According to LAK on r2SCAN geometries, β-Ga2O3 (C2/m) with Se on 1.11% of the O sites (6.3×10²⁰ cm⁻³) (periodic array of neutral dopants, site beside 3 Ga (1 of them tetrahedral), at the undoped r2SCAN lattice, no spin-orbit coupling) (remark: not checked against measurements; other states lie between the host-like edges) has a computed energy gap between the highest occupied and lowest unoccupied bands of the doped cell on the k-point mesh of 2.613 eV.

According to rev-vdW-DF2, an adsorbed Cl atom on the W(110) surface (1.8 Cl atoms/nm², most stable site) has a Cl height above the topmost atoms of the clean surface of 1.93 Å, a minimum Cl–W interatomic distance of 2.49 Å and a Bader charge on Cl of -0.59 e.

At the r2SCAN+rVV10 level, a free-standing (001) slab of monoclinic (P21/c) Hf0.5Zr0.5O2 with 6 cation layers (Hf and Zr in alternate planes, 2×1 cell, bare, doped with 2 Gd for Hf and 1 O vacancy per 53 Å² cell, dopants in the middle layers) (remark: not checked against measurements; its sign can depend on which middle layer the dopants took) shows a change in the vacuum-level step ΔE_vac due to doping (high-E_vac minus low-E_vac surface, labeled before doping) of -0.61 eV.

At the RPBE//rev-vdW-DF2 level, the decomposition of adsorbed WOCl4 to adsorbed WCl4 and adsorbed O on silicon-terminated tetragonal WSi2(112) with 12.1 preadsorbed oxygen atoms per square nanometer (1.24 nm² cell) (remark: the barrier may be far too high, as the path may not begin at the reactant's lowest pose; the surface itself rearranges; the layer rearranges into a higher form than its reference, and a lower one may exist; may include a further rebuilding of the surface; it binds differently on the clean surface) shows a change in apparent activation energy relative to the clean surface, both measured from the gas phase of 2.69 eV.

According to PBEsol, diffusion of the interstitial Al along the Σ13 (510)[001] symmetric tilt grain boundary in rock-salt TiN (remark: not checked against measurements) has a segregation energy of the defect from the TiN lattice interior (negative = trapped at the boundary) of -8.50 eV.

At the harmonic transition-state theory on rev-vdW-DF2 level, the reaction Rh(C2H4)2(Cp)* → Rh(C2H4)2* + (Cp)* on Rh(111) precovered with 3.8 NH per nm² (1.57 nm² cell) (remark: this method missed its lab check on clean surfaces' barriers; only an estimate, as no saddle converged; may be too fast, as any rise to the separated fragments isn't counted) shows a log10 of the forward rate constant in s⁻¹ at 200 °C of 2.9, a log10 of the forward rate constant in s⁻¹ at 300 °C of 4.6 and a log10 of the forward rate constant in s⁻¹ at 400 °C of 5.8.

At the PBEsol on HSE06 geometries level, osmium on the germanium site in rutile GeO2 (charge 0, spin 1, about D2h symmetry, nucleus: O with 3 Ge at 1.88 to 1.91 Å, 3.93 Å from the atom with the most spin, mean of 8 alike) shows an isotropic ¹⁷O HFCC of -1.72 MHz, a ¹⁷O dipolar hyperfine coupling T (A∥ = a_iso + 2T) of -0.45 MHz, a ¹⁷O nuclear quadrupole coupling e²Qq/h of 7.78 MHz and a site spin magnetisation (Voronoi-cell integration) of 0.004 electrons.

At the r2SCAN level, the bound C–vacancy pair, with the vacancy on the Ta site, in hexagonal TaSi2 (P6_222) (C next to 4 Si) (remark: rough, from a coarse k-mesh) shows a defect relaxation volume of -0.6 Å^3.

At the LDA level, tetragonal (P42/nmc) HfO2 with Al on 12.5% of the cation sites and Mo on 6.25% of the cation sites (stress-free, one quasi-random Hf26Al4Mo2O64 cell) (remark: not checked against measurements; the tetragonal cell is distorted, and is tetragonal only on average) shows an orientationally averaged ε∞ of 5.20.

At the ωB97M-V/SMD//B3LYP-D4 level, H3PO4-facilitated water attack on cluster-modeled SiCN (SiF3-N(CH3)2) with Si-N bond rupture in an aqueous medium (3 further explicit waters, etchant at 1 mol/L, associative path) (remark: this method missed its lab check; no saddle was found, so a constrained structure stands in for it) shows a ΔG(isolated reactants → Si–N cleavage TS4) at 25 °C of -6.3 kJ mol⁻¹.

According to HSE06, the vacancy–scandium complex (V_N–Sc_Ga) in wurtzite GaN (P6_3mc) (charge -1, spin 1, about Cs symmetry, nucleus: Ga with 4 N at 1.94 to 1.95 Å, 5.08 Å from the atom with the most spin) (remark: the ground state is unsure; the isotropic part lacks core polarization) has a smallest-magnitude principal value of the ⁶⁹Ga hyperfine tensor of 36.2 MHz, an intermediate-magnitude principal value of the ⁶⁹Ga hyperfine tensor of 36.3 MHz and a ⁶⁹Ga principal hyperfine coupling constant (largest in magnitude) of 43.6 MHz.

At the ωB97M-V//ωB97X-D3(BJ) level, gaseous Zr(vinyl)(NMe2)3 (name: tris(dimethylamido)(vinyl)zirconium) (remark: the ion is at best metastable) shows a Zr 4d AO contribution to the excess-electron MO (optimized anion) of 59 %, a C 2p AO contribution to the excess-electron MO (optimized anion) of 35 % and a root-mean-square (RMS) radius of the orbital occupied by the extra electron in the geometry-optimized anion of 2.1 Å.

According to r2SCAN ΔSCF on r2SCAN+rVV10 geometries, a surface Ge atom (bonded to 3 Ge, and to N of the adsorbate; 0.6 Å below the adsorbate-free surface's top heavy atom) beside intact adsorbed benzotriazole on bare Ge(100), with buckled dimers (p(2×2)) (coverage 0.78 per nm²) (remark: its lab check passed, but had no case like this; a 3p hole stands in for the 3d one) has a Ge 3d5/2 core-level binding energy (CLBE, from the surface's pre-adsorption vacuum level, aligned to one measured peak) of 34.20 eV, a Ge 3d5/2 core-level shift with respect to the substrate line of 0.40 eV, a Ge 3d5/2 CLS in the initial-state approximation, relative to the substrate peak of 0.26 eV and a core-hole screening contribution to the Ge 3d5/2 BE shift relative to the substrate signal of 0.14 eV.

According to rev-vdW-DF2, N2H4 adsorbed on Ir(211) precovered with 1.8 CH2CHCH2 per nm² (1.09 nm² cell) (remark: this method missed its lab check on clean surfaces) has an adsorption energy ΔE_ads (exothermic negative) of -1.58 eV and a weakening of adsorption relative to the clean surface (positive if weaker) of 0.50 eV.

According to DD-PBE0 on HSE06 geometries, the vacancy–gallium complex (V_O–Ga_Zr) in monoclinic ZrO2 (charge 0, spin 1/2, on the O site with 3 Zr at a mean 2.09 Å, about C1 symmetry, nucleus: Zr with 7 O at 2.06 to 2.29 Å, 3.4 Å from the atom with the most spin) (remark: not checked against measurements; this charge is never the stable one) has a quadrupolar coupling constant of ⁹¹Zr of -28.0 MHz.

According to r2SCAN, silver on the gallium site in ZB GaAs (in its lowest form at each charge) has a charge-state -1 relaxation volume, Fermi level pinned to the valence band edge of 5.5 Å^3, an Ω_rel for q = -1 with EF at the conduction-band minimum of -12.2 Å^3, a gradient of formation energy against tensile biaxial strain, (001) plane, charge -1, p-type limit (EF at VBM) of -29 meV/%, a strain derivative of the defect formation energy for uniaxial stress along [110] (tensile strain positive), charge state -1, EF at the VBM, minimum over defect orientations of -38 meV/% and a max. dE_f/dε over orientations (uniaxial stress ∥ [110], tensile ε > 0, q = -1, EF = E_VBM) of 10 meV/%.

According to DD-PBE0 on HSE06 geometries, C on Si's site next to In on Si's site in diamond cubic Si (Fd-3m) (charge 0, spin 1/2, about Cs symmetry, nucleus: Si with 3 Si at 2.33 to 2.35 Å and 1 In at 2.56 Å, 4.05 Å from the atom with the most spin) (remark: the cell is far too small for this state; the isotropic part lacks core polarization) has an isotropic hyperfine interaction with the ²⁹Si nucleus of 3.51 MHz and an anisotropic ²⁹Si hyperfine constant b (A∥ = a + 2b) of -1.62 MHz.

According to r2SCAN+rVV10 with HSE06 band edges, phosphorus on the antimony site in monoclinic BiSbTe3 (P2/m) (an ordered alloy, in the growth that favours it most, with chemical potentials relative to the elements of 0 eV for P and -0.33 eV for Sb) (remark: an unsure finite-size correction; not checked against measurements) has a formation energy at the VBM for charge state 0 of 0.67 eV and a defect formation enthalpy with the Fermi energy at midgap of 0.67 eV.

At the r2SCAN+rVV10 level, a C atom (bonded to 2 H, C and Al; C-C 1.54 Å, C-Al 1.97 Å; one of 2 alike) of intact adsorbed AlEt3 on β-Si3N4(0001) with 6.0 OH and 6.0 NH per nm² (coverage 0.67 per nm²) (remark: the surface is metastable, as it has a lower form) shows a bond length d(C-H) of 1.10 Å and a Δz above the uppermost heavy atom of the adsorbate-free surface of 2.4 Å.

According to r2SCAN molecular dynamics, the recoil ejection of SiCl from the surface of α-cristobalite SiO2 (101) face, 4.9 single silanols per square nanometre, after adding 0.6 HCl units per square nanometre (kick along the outward normal to the group SiCl as a whole, which has 3 Si-O bonds to the surface and whose Si lies 3.51 Å below the highest atom, 1.63 nm² cell at 0 K, one trajectory after a recoil of 41.5 eV) has a normal kinetic energy of SiCl at 4.82 fs of 38.63 eV, a normal kinetic energy of SiCl at 9.72 fs of 33.02 eV, a normal kinetic energy of SiCl at 14.73 fs of 27.95 eV, a normal kinetic energy of SiCl at 20.75 fs of 24.56 eV, a normal kinetic energy of SiCl at 26.05 fs of 22.78 eV and a normal kinetic energy of SiCl at 32.43 fs of 21.21 eV.

According to rev-vdW-DF2, solid Al(hfac)(Me)2 (molecular crystal, space group I41/a, 8 formula units per primitive cell, hypothetical packing copied from the In analogue, an ordered model of a disordered crystal) has a mean r(Al–O) of 1.898 Å, a mean r(Al–C) of 1.953 Å, a shortest intermolecular F···F distance of 2.72 Å, a shortest intermolecular d(F···H) of 2.56 Å, a shortest intermolecular d(C···H) of 2.92 Å and a shortest intermolecular d(Al···F) of 3.55 Å.

According to ωB97M-V//ωB97X-D3(BJ), the gas-phase oxidative addition Rh(EtCp)(CO) + CH3CH2I → Rh(C2H5)(EtCp)I(CO) has an Eckart-barrier tunneling enhancement factor at the highest saddle point at 100 °C of 1, an Eckart-barrier tunneling enhancement factor at the highest saddle point at 200 °C of 1, an Eckart-barrier tunneling enhancement factor at the highest saddle point at 300 °C of 1 and an Eckart-barrier tunneling enhancement factor at the highest saddle point at 400 °C of 1.

According to detailed balance with unit sticking on optB88-vdW//rev-vdW-DF2, Pt(111)-adsorbed Si(CH3)3(OC(CH3)(CHC(CH3)(O))) (remark: the same calculation in rev-vdW-DF2 missed its lab check on binding energies) has a log10 of the thermal desorption rate constant k_des in s⁻¹ at 200 °C of 0.1, a log10 of the thermal desorption rate constant k_des in s⁻¹ at 300 °C of 3.6 and a log10 of the thermal desorption rate constant k_des in s⁻¹ at 400 °C of 6.0.

According to LAK on r2SCAN geometries, a Zn atom (bonded to 3 O and 1 H; to 4 O without the defect; 1.94 Å from the defect) at an O vacancy holding two H (charge +2; as one H on metal and a hydroxyl; the missing O was bonded to 1 In and 3 Zn; nearest metals In at 1.9 Å, Zn at 2.2 Å, Zn at 2.2 Å, Zn at 2.3 Å and In at 3.3 Å) in amorphous InZnO_x (In/Zn = 1/3) (remark: such values missed their lab check; a learned potential made the glass) has a ⁶⁷Zn quadrupolar coupling constant C_Q of 34.5 MHz.